[r2SCAN+rVV10] SiH2I2 on GaN(0001) terminated by a 3:1 mix of NH2 and NH3 on the top Ga atoms, undissociated, 0.95 molecules/nm² (remark: the slab has an unscreened polarization field): net charge of the adsorbed species by Bader partitioning = 0.02 e, adsorption-induced vacuum level shift = -0.02 eV
[r2SCAN ΔSCF] amorphous In-Ga-Zn oxide (In:Ga:Zn = 1:2:1), O atom (of a hydroxyl; neighbours Ga at 1.87 Å (which has 4 O), Zn at 2.28 Å (3 O), In at 2.41 Å (6 O); H at 0.973 Å; 0.97 Å from the defect) at interstitial H (charge -1; as a hydroxyl; nearest metals Zn at 2.2 Å, Ga at 2.2 Å, In at 2.7 Å, Zn at 2.8 Å and Ga at 3.1 Å) (remark: a learned potential made the glass; metals trap two of the electrons, and in HSE06 such forms are almost never as stable as charge +1; without the cell's charged background, about 0.2 eV higher per unit of positive charge): core-electron binding energy shift ΔCEBE of O 1s from the O mean in the defect-free film = 1.24 eV
[DFT (r2SCAN)] zinc(II) oxide, Li_Zn-Li_i associate, charge 0, Cs symmetry, local vibrational mode: the 4th highest of 8, in a phonon gap (remark: its lab check passed, but had no case like this; the structure may be metastable in r2SCAN): harmonic wavenumber ν̃ = 361 cm-1
[r2SCAN+rVV10] wurtzite-phase Al0.67Sc0.33N(0001) layer between two molybdenum (110) contacts held at the same potential, 8 cation planes thick, ordered alloy with zigzag chains of the rarer cation, bcc Mo strained to fit the film, abrupt single-domain model, with 1/3 N removed for each outermost cation at its top interface, polarized away from the top interface (remark: not checked against measurements; includes any change in the interface's reconstruction): energy change from the stoichiometric interface (relative to N2 at 0 K, uncorrected) = 2.32 eV per N removed
[r2SCAN-D4//ωB97X-D3(BJ)] gas-phase formation of WH4Br and SiH3Br from WH3Br2 and SiH4 via ligand exchange (remark: not checked against measurements; the saddle lies below the separated products; strong spin-orbit coupling is left out): ΔH‡(298 K) relative to separated reactants on the doublet surface = 48.1 kJ mol⁻¹
[TASK on r2SCAN geometries] InAlP2 (P-4m2) with S on 3.12% of the P sites (6.8×10²⁰ cm⁻³), ordered alloy, periodic array of neutral dopants, at the undoped r2SCAN lattice, no spin-orbit coupling (remark: not checked against measurements): penetration of the Fermi level into the rigid conduction band of the undoped host filled with as many electrons = 0.159 eV, N(EF) of the undoped host with rigid bands filled to the same electron concentration = 4.7e+21 per eV per cm³
[r2SCAN on HSE06 geometries] germanium, In_Ge-Va_Ge associate, at the measured lattice, charge 0, spin 1/2, about C2h symmetry, nucleus: Ge with 3 Ge at 2.46 to 2.50 Å and 1 In at 2.87 Å, with the most spin, mean of 2 alike (remark: probably depends on the cell's size; sensitive to the k-mesh; rough, as it's sensitive to the k-mesh; the isotropic part lacks core polarization): isotropic ⁷³Ge hyperfine constant = -81.3 MHz, b(⁷³Ge) (hyperfine tensor with A∥ = a + 2b) = -6.37 MHz
[HSE06 (relaxed in HSE06)] interstitial hydrogen in amorphous indium aluminum zinc oxide (In:Al:Zn = 3:1:2), S5 (154-atom structural model) (remark: a learned potential made the glass; the activation energy is too high, to judge by measurements on In-Ga-Zn oxides): migration energy for long-range transport measured from the global-minimum site, charge state +1 = 1.30 eV
[RPBE//r2SCAN+rVV10] hydroxylated m-HfO2(-111) (2.3 terminal OH, 2.3 bridging OH and 2.3 H2O nm⁻²), reaction O-H* + TiCl4 → O-TiCl3* + HCl (first ligand exchange), simulation box cross-sectional area: 1.31 nm2 (remark: not checked against measurements; includes a rearrangement of the surface; other bonds change too): ΔE_ads of the pre-reaction complex (negative when bound) = 0.15 eV
[DD-PBE0 on HSE06 geometries] monoclinic zirconium oxide [P2_1/c, No. 14], Cl_O-Va_O associate, charge 0, spin 1/2, on the O site with 3 Zr at a mean 2.09 Å and the O site with 3 Zr at a mean 2.09 Å, about C1 symmetry, nucleus: Zr with 7 O at 2.07 to 2.27 Å, 3.09 Å from the atom with the most spin: site spin magnetisation (Voronoi-cell integration) = 0.180 electrons
[PBEsol at r2SCAN's lattice] indium(III) phosphide, O_P-O_P associate, C2v-symmetric defect, net charge 0: mean O–In distance over 3 neighbors of the other O of the defect pair in a 64-site cell with one k-point = 2.239 angstrom, mean O–In distance (one O of the defect pair to 3 In neighbours, 64-site cell, 1 k-point) = 2.217 angstrom
[r2SCAN with HSE06 band edges] Aurivillius-phase SBT [Cmc2_1, No. 36], Cr_Bi defect, each chemical potential set to the energy per atom of the pure element (remark: not checked against measurements): defect formation enthalpy with the Fermi energy at midgap = -1.07 eV, favoured charge state with the Fermi energy at the middle of the band gap = 0.00 e